Computed values

PET-MAD-S 1.6 (machine-learned potential) predicts that hexagonal LiBaP (lithium barium phosphide) [#187] (using the LiBaAs cell parameters) has a lowest zone-centre optic mode frequency (negative when imaginary) of 94.47 1/cm.
DFT (PBEsol) predicts that Hf3GeO8 [P-4m2] (at 12 GPa) has an electron band mass of 0.34 m₀.
DFT (PBEsol) gives RuWO5 [P4/mmm] a net spin moment of 0.18 Bohr magnetons per atom.
Experiment gives SiC (P63mc) a band gap of 2.86 eV (8H, indirect, exciton gap). PW91 gives 8H-carborundum (P63mc starting geometry (form 1)) a theoretical bandgap energy of 1.80 eV.